DFT results

formula, space group, system, method, remark, result
cubic carbon, "Fd-3m, No. 227", "N_i defect, overall spin moment 0 μB when the defect charge is +1, 1 μB when it is 0", HISS, such values missed their lab check, emission linewidth at 0 K for electron capture by the +1 charge state 0.26 eV; emission bandwidth at 0 K for hole capture by a center of charge 0 0.23 eV
rhombohedral gallium oxide, "R-3c, No. 167", "corundum phase, under uniaxial tensile stress in the [0001] direction", PBEsol, the same calculation in r2SCAN missed its lab check; in r2SCAN an instability sets in before the peak, ideal tensile strength σ_ideal at the first Cauchy stress maximum 46.6 GPa
non-crystalline InGaZnO4 formed by cooling at 270 kelvin per picosecond, -, "Ga atom (neighbours O at 1.88, 1.88, 1.94, 1.96 and 2.10 Å; nearest metal Zn at 2.73 Å; 2.7 Å from the defect) at interstitial H (charge +1; as a hydroxyl; nearest metals Zn at 2.3 Å, Zn at 2.5 Å, Ga at 2.7 Å, Ga at 3.0 Å and In at 3.0 Å)", LAK ΔSCF on r2SCAN geometries, "not checked against measurements; a learned potential made the glass; without the cell's charged background, about 0.2 eV higher per unit of positive charge", Ga 2p XPS binding energy shift vs. the mean over Ga atoms in the defect-free film 0.55 eV
amorphous 1:4:1 indium-gallium-zinc oxide, -, "O atom (bonded to 3 Ga; 2.78 Å from the defect) at an O vacancy (charge 0; the missing O was bonded to 2 Ga and 1 Zn; nearest metals Zn at 1.3 Å, Ga at 1.5 Å, Ga at 2.9 Å, Ga at 3.2 Å and Ga at 3.3 Å)", LAK on r2SCAN geometries, such values missed their lab check; a learned potential made the glass, nuclear quadrupole coupling constant C_Q of ¹⁷O 5.66 MHz
otherwise H-covered AlN(0001), -, "reaction InCH3(g) + NH2* → NH(InH(CH3))* (insertion in a surface bond) at a surface Al atom, H on three top atoms in four, a neighbouring Al bears H, 1.00 nm² cell", rev-vdW-DF2//r2SCAN+rVV10, not checked against measurements; a higher saddle may lie on the way; a lower path may exist; the path was followed in a higher electronic state; the surface rearranged as it relaxed, activation barrier relative to the adsorbed state 2.84 eV; energy of the transition state above the separated reactants 0.63 eV; energy barrier of the reverse step 1.73 eV
Si(110) slab with H atoms on the remaining surface sites, -, "those unreacted Si-H bonds that were held in place (8 per cell) around the step PH3(g) → PH2* + H* (at two bonded surface atoms (bare Si and bare Si)), in-plane cell area of 1.3 nm²", finite-field PBEsol, not checked against measurements; the product may have lower forms; each bond is taken as a local mode, total IR intensity of their stretching modes after the reaction step (electric field normal to the surface) 49 km/mol
H loss from CHOH* to give COH* and H* on the Si-terminated (210) facet of HfSi (axis convention b < c < a), -, -, r2SCAN+rVV10//rev-vdW-DF2, not checked against measurements, reaction energy for separately adsorbed reactants and products 0.51 eV
amorphous Ga-Zn mixed oxide with a molar Ga-to-Zn ratio of 1:1, -, "O atom (bonded to 1 Ga and 3 Zn at 1.87 to 2.14 Å), defect-free quenched configuration #3", r2SCAN with semicore states, such values missed their lab check; a learned potential made the glass, nuclear quadrupole coupling constant C_Q of ¹⁷O 2.94 MHz
triclinic Ge4SeS3, "P-1, No. 2", "Ru_Ge defect, ordered compound, not a random alloy, Wyckoff site 2i, 3 × S at d_avg = 2.44 Å", r2SCAN+rVV10 with HSE06 band edges, -, "maximum stable charge state, q_max 0.00 e; lowest charge state that is stable -2 e"
amorphous Ga-Zn mixed oxide with a molar Ga-to-Zn ratio of 1:2, -, "O atom (neighbours Ga at 1.85 Å (which has 4 O), Ga at 1.91 Å (3 O), Zn at 1.94 Å (4 O); 3.21 Å from the defect) at an O vacancy (charge 0; the missing O was bonded to 3 Ga; nearest metals Ga at 1.4 Å, Ga at 1.7 Å, Ga at 2.4 Å, Zn at 3.4 Å and Zn at 3.7 Å), convolved with a 1 eV broadening function, energies calibrated on the observed peak of ZnO", r2SCAN with a full core hole, not checked against measurements; a learned potential made the glass; includes a lasting rearrangement of the glass, "peak absorption cross section at the oxygen K edge (1st peak out of 2) 1.04 Mb; O K-edge XANES peak height (absolute cross section, 2nd of 2 peaks) 1.05 Mb"
an extra Co atom in amorphous Zr2Al2O7, -, "charge +2, Fermi level at mid-gap, mean over cells' lowest sites", PBEsol on r2SCAN geometries, not checked against measurements; a learned potential made the glass; an electronic state is unsure, heat of solution relative to bulk Co 1.61 eV; dissolution energy with respect to a free Co atom -4.21 eV
V_Si near the Al2O3/4H-SiC(0001) interface, -, "in 4H-SiC at 0.8 Å from interface 1, the Si-face (0001) side contacting Al2O3, (3C, 1O)-coordinated site", r2SCAN, one site in one model; a metastable level in HSE06; the defect moves or rebonds away from this site; not converged with the cell's size; the same calculation in HSE06 missed its lab check, -3/-4 CTL referenced to the 4H-SiC VBM 1.17 eV